Simulation summary

As measured, undoped CdSnP2 (chalcopyrite, I-42d) has a band gap of 1.17 eV (direct, lowest interband transition A). Within hybrid DFT (HSE06), Sn-site Te in CdSnP₂ chalcopyrite (1 of 8 replaced) is found to have a calculated widest gap near the Fermi level of 0.449 eV and a calculated gap between filled and empty levels of 0.449 eV. Within hybrid DFT (HSE06), the (010) surface of Ca2CoTeO6 (space group P21/c) (11.2 Å film) is found to have a net magnetic moment of 0.40 μB/atom. Within r2SCAN+SOC, a neutral vacant Au site in tetragonal ordered Mg₁.₅Zn₀.₅Au (space group P4/mmm) (24-site supercell, all Δμ = 0 relative to the elemental phases) (remark: doubtful: it includes the strain energy of another functional's geometry) is found to have a formation energy of 1.31 eV. Ag-site Au (4-fold site) in orthorhombic Sr₂Ag₃ZnAl₄ (space group C222) (1 of 9 replaced) was studied in DFT (r2SCAN), where its lattice constant a equals 6.281 Å, its lattice constant b equals 6.301 Å, its lattice constant c equals 10.94 Å, its mean distance from the doped site to its 4 nearest neighbours equals 2.565 Å and its change in volume per atom equals -0.279 %. monoclinic ordered Cd₀.₅Hg₀.₅Se₀.₂₅Te₀.₂₅S₀.₅ (space group Cm) was studied in DFT-PBEsol, where its energy of mixing from Cd2Hg2SeTe3 and Cd2Hg2SeS3 in the P3m1 structure equals 8.246 meV/atom. The (100) surface of Sr2Pd2Ag (space group P4/mbm) (14.8 Å film) was studied in DFT-PBEsol, where its calculated band gap equals 0.00 eV. Within DFT (r2SCAN), a neutral Zn vacancy (site 2 of 2) in MnNiZn6 (space group P4/mmm) (32-atom cell, from the pure elements) is found to have a formation energy of 1.05 eV. monoclinic Sr₃Mg₂Zn₇ (space group C2/m) was studied in DFT (r2SCAN), where its volume equals 21.7 Å³/atom.